Computed values

## Y-Mg-In compound YMg11In (space group C2/m)
r²SCAN results
resistivity times mean free path along worst axis: 24.8 ×10⁻¹⁶ Ω m²

## Ti-Nb-Ga compound TiNbGa6 (space group P4/mmm)
r²SCAN results
resistivity times mean free path along worst axis: 31.2 ×10⁻¹⁶ Ω m²